{"compound": "LuO₃P", "space_group": "R3̄c", "method": "GGA-PBEsol", "density of states within about 0.2 eV of the Fermi energy [states/eV per atom]": 0.609, "stiffness matrix element C11 [GPa]": 180.0, "stiffness matrix element C12 [GPa]": 192.1, "stiffness matrix element C13 [GPa]": 89.70, "stiffness matrix element C33 [GPa]": 65.28, "stiffness matrix element C44 [GPa]": 64.98}
{"compound": "A7 Sb", "system": "at 2 GPa", "method": "PBE+SOC", "remark": "doubtful", "density of states within about 0.2 eV of the Fermi energy [states/eV per atom]": 0.073}
{"compound": "HfN₃NbTi", "space_group": "I4mm", "method": "vdW-DF-cx", "density of states within about 0.2 eV of the Fermi energy [states/eV per atom]": 0.330}
{"compound": "BCo", "space_group": "Pnma", "method": "WC", "remark": "doubtful: the average over energy may be far from the value at the Fermi level itself, and can even change the other way", "density of states within about 0.2 eV of the Fermi energy [states/eV per atom]": 0.192}